| Formula | System | Method | Remark | Result |
|---|---|---|---|---|
| bimolecular gas-phase insertion step SiF2 + SiH2Cl2 → SiHCl2SiHF2 | - | PW6B95-D3(BJ)//ωB97X-D3(BJ) | the same calculation in ωB97M-V missed its lab check on activation energies | enthalpy barrier at 298 K with respect to the free reactants on the singlet potential energy surface 99.2 kJ/mol |
| benzaldehyde adsorbed on dried amorphous SiO2, with strained, exposed Si and 1.4 free OH per nm² | coverage 0.69 per nm², reacted: its O on 1 Si, 1 of its C on 1 O, inserted into a surface bond, and in the surface 1 Si-O bond opened | RPBE-D3//r2SCAN+rVV10 | the same calculation in r2SCAN+rVV10 missed its lab check; one small patch, and a learned potential made the glass; the surface is metastable, as it has a lower form; other products may be lower | reactive adsorption energy relative to the gas-phase molecule (negative = exothermic) -1.59 eV |
| otherwise clean Si(001)-2×1, strained by −3.0% in its plane | reaction BH2* → BH* + H* (decomposition of an adsorbed fragment; the group's H moves to a surface Si atom that is three or more bonds from its site, and its B atom bonds to a surface Si atom that is two bonds from its site) at the two atoms of one dimer (Si-BH2 and Si-H), 2.22 nm² cell | RPBE//r2SCAN+rVV10 | r2SCAN+rVV10 missed its lab check on barriers; a state with two lone dangling bonds may have a lower, spin-polarized form; the surface rearranged as it relaxed | Ea 1.72 eV; activation energy for the back reaction 1.85 eV |
| initially bare Si0.5Ge0.5(100), with buckled dimers (p(2×2)), after adsorbing 4.9 HF per nm² | 1.23 nm² cell | r2SCAN+rVV10 | a rebuilt layer, which a real surface needn't reach; from a provisional projection; one random arrangement of the alloy | ICOHP(F-Si), mean for added F bonded to 1 Si -8.46 eV; ICOBI_avg (F–Si) for added F with 1 F–Si bonds 0.68 |